Calculated properties

Q: What does PBE0-D3(BJ) on r2SCAN+rVV10 geometries give for the reaction Hf-O + H2 → Hf-H + H-O of one molecule with one Hf-O bond in amorphous HfO2 (at one 1.91 Å bond picked for a low product, with the attacked Hf bonded to 6 O, and the leaving O to 2 Hf at an angle of 140° to the bond) (remark: barely checked against measurements; a learned potential made the glass; other bonds change too; probably about 0.2 eV too low, to judge by coupled cluster on molecules; the search is unsure in glasses with a metal; includes the molecule's move from another atom, where it may react more easily; the attacked bond doesn't fully break)?
A: The activation barrier (from the molecule's lowest state beside the bond) is 0.89 eV.

Task: estimate the r2SCAN result for an O atom (bonded to 2 In and 1 Ga; 3.26 Å from the defect) at interstitial H (charge -1; as a hydroxyl; nearest metals In at 2.6 Å, In at 2.7 Å, In at 2.9 Å, Ga at 3.1 Å and In at 3.3 Å) in amorphous InGaZnO4 of low density (5.53 g/cm³) (remark: not checked against measurements; a learned potential made the glass; metals trap two of the electrons, and in HSE06 such forms are almost never as stable as charge +1; without the cell's charged background, about 0.2 eV higher per unit of positive charge; with the core hole its sign may differ).
Answer: initial-state O 1s binding-energy shift (relative to its element's mean in the defect-free film) -0.43 eV and initial-state O 1s binding-energy shift (relative to the same atom without the defect) -0.35 eV

Q: What does r2SCAN+rVV10 give for NH2 on Si(100)-(2×1) where every dimer carries one OH on one atom and one H on the other, the OH always on the same side of the row (coverage 0.85 per nm², intact) (remark: a self-trapped state could be lower; the gap nearly closes, so it's sensitive to the cell and method; at best metastable, as a reacted form is lower in r2SCAN+rVV10; a bond of the surface opens)?
A: The vacuum level shift on adsorption is -0.58 eV and the magnitude of the adsorbate's Hirshfeld spin moment is 0.01 μB.

Q: What does CCSD(T)//ωB97X-D3(BJ) give for the gas-phase dissociative electron attachment e⁻ + tBuCHO → (CH3)3CCO + H⁻ (parent molecule: 2,2-dimethylpropanal) (remark: not checked against measurements)?
A: The thermochemical threshold energy at 0 K is 3.05 eV.

Task: estimate the optB88-vdW//rev-vdW-DF2 result for chd ligand loss on Ru(10-15) (Ru(C6H6)(chd)* → Ru(C6H6)* + chd*) (chd: 1,3-cyclohexadiene) (remark: this method puts whole depositions too far uphill).
Answer: reaction energy (each species adsorbed separately) -2.32 eV

Task: estimate the scalar-relativistic r2SCAN result for the nickel–tin neutral-atom pair in isolation (lowest electronic state found, classical scattering by the repulsive part of the potential, Ni striking Sn at rest, by laboratory energy) (remark: not checked against measurements).
Answer: nuclear stopping cross section (at 149 eV) 286 eV Å², nuclear stopping cross section (at 448 eV) 549 eV Å², nuclear stopping cross section (at 1494 eV) 988 eV Å² and nuclear stopping cross section (at 4483 eV) 1590 eV Å²

Q: What does ωB97X-D3(BJ) give for an intermediate of the gas-phase ligand exchange Ni(CH2CHCH2)Cp + Al(CH3)3 → Ni(CH3)Cp + Al(CH2CHCH2)(CH3)2 (singlet, with both the old and the new bonds)?
A: The Ni-C distance (bond that the reaction breaks) is 2.04 Å, the Ni-C Mayer bond order (bond that the reaction breaks) is 1.17, the Al-C distance (bond that the reaction breaks) is 2.30 Å, the Al-C Mayer bond order (bond that the reaction breaks) is 0.34, the Ni-C distance (bond that the reaction forms) is 1.98 Å and the Ni-C Mayer bond order (bond that the reaction forms) is 0.81.

Task: estimate the r2SCAN+rVV10 + spin-orbit coupling result for Ir_Mo in free-standing monolayer 2H-MoS2 (remark: such values missed their lab check).
Answer: transition level above valence band (+2/+1) -0.36 eV, transition level below conduction band (+2/+1) 2.09 eV, transition level relative to the vacuum level (+2/+1) -6.49 eV, transition level above valence band (+1/0) 0.69 eV, transition level below conduction band (+1/0) 1.04 eV and transition level relative to the vacuum level (+1/0) -5.44 eV